Task: estimate the transition-state theory on r2SCAN+rVV10 result for the reaction O-Zr(MeCp)2(OMe)* + O3 → O-Zr(MeCp)(OMe)(MeCpO3)* (oxidant's insertion; following O-H* + Zr(MeCp)2Me(OMe) → O-Zr(MeCp)2(OMe)* + CH4; the grafted Zr is bonded to one O of the surface) on silanol-terminated SiO2(101) in the α-cristobalite structure, αOH = 4.9 OH/nm² (single silanols only) (1.63 nm² slab cell) (remark: not checked against measurements; one determinant describes ozone poorly).
Answer: lg(r/s⁻¹) per free surface site, gas → TS, 1 Torr, 400 °C 4.8, log10(k/s⁻¹) from the adsorbed state at 100 °C 11.5, log10(k/s⁻¹) from the adsorbed state at 200 °C 11.8, log10(k/s⁻¹) from the adsorbed state at 300 °C 11.9 and log10(k/s⁻¹) from the adsorbed state at 400 °C 12.0

Q: What does transition-state theory on r2SCAN+rVV10 give for the etch step (*Ge)SiHCl2 + HF(g) → *GeH + SiHCl2F(g) (HF breaking the last Si-Ge back bond) on H-terminated Ge(111) (one H per surface Ge atom) (periodic slab with a lateral area of 1.25 nm²) (remark: this method missed its lab check on barriers)?
A: The common logarithm of the rate in s⁻¹ per empty site for crossing the barrier from the gas at 1 Torr and 25 °C is -16.9, the common logarithm of the rate in s⁻¹ per empty site for crossing the barrier from the gas at 1 Torr and 250 °C is -8.5, the common logarithm of the rate in s⁻¹ per empty site for crossing the barrier from the gas at 1 Torr and 600 °C is -3.9, the log10(k/s⁻¹) for barrier crossing from the adsorbed state at 25 °C is -11.3 and the log10(k/s⁻¹) for barrier crossing from the adsorbed state at 250 °C is -1.5.

Q: What does transition-state theory on RPBE//r2SCAN+rVV10 give for the reaction Ga(CH3)3(g) + H* → Ga(CH3)2* + CH4(g) (exchange with a surface group; the two bonds swap partners) at a surface Si atom on H-covered Si(111) (1.15 nm² slab cell) (remark: not checked against measurements)?
A: The lg(r/s⁻¹) per free surface site, gas → TS, 1 Torr, 400 °C is -12.4, the lg(r/s⁻¹) per free surface site, gas → TS, 1 Torr, 600 °C is -9.5, the lg(r/s⁻¹) per free surface site, gas → TS, 1 Torr, 800 °C is -7.6 and the lg(r/s⁻¹) per free surface site, gas → TS, 1 Torr, 1000 °C is -6.3.

Task: estimate the transition-state theory on r2SCAN+rVV10 result for the etch step NF3(g) → 2 F (each on 1 Zr) + F (on 2 Zr) + N (on 1 O), which forms NO, with the surface's Zr-O and Zr-O parted, where the NO is held as a cation (NF3 breaking its N-F bond) on bare (-111) surface of monoclinic ZrO2 (lateral cell area of 1.33 nm²) (remark: not checked against measurements).
Answer: log10 of the pseudo-first-order rate constant in s⁻¹ per free site, from the gas at 1 Torr and 25 °C 4.7, log10 of the pseudo-first-order rate constant in s⁻¹ per free site, from the gas at 1 Torr and 250 °C 3.4, log10 of the pseudo-first-order rate constant in s⁻¹ per free site, from the gas at 1 Torr and 600 °C 2.9, log10(k/s⁻¹) from the adsorbed state at 25 °C 8.5, log10(k/s⁻¹) from the adsorbed state at 250 °C 10.1 and log10(k/s⁻¹) from the adsorbed state at 600 °C 11.0